Computed values

formula, space group, case, functional, remark, acceptor level (1-/0) above Ev [eV], acceptor level (1-/0) below Ec [eV], experimental value
monoclinic hafnia, "P21/c, no. 14", "(La_Hf + Zr_Hf) complex, total spin moment of 1 μB in the 0 charge state and 0 μB in the -1 charge state", DFT-r2SCAN, this method missed its lab check, 0.16, 4.43, -
zinc-blende silicon carbide, -, "B_C, total spin moment of 1 μB in the 0 charge state and 0 μB in the -1 charge state", DFT-r2SCAN, this method missed its lab check, 0.41, 1.31, "SiC (3C, F-43m): defect level above the valence band = 0.7 eV (for B, acceptor), defect level above the valence band = 350 meV (for B, shallow acceptor)"